GGA-PBEsol predicts that a selenium atom occupying an arsenic lattice site (Se_As) (site 2 of 2) in Ga₇P₃As₄ (#146) (1/8 substitution) (remark: doubtful) has a substitution energy of 0.47 eV.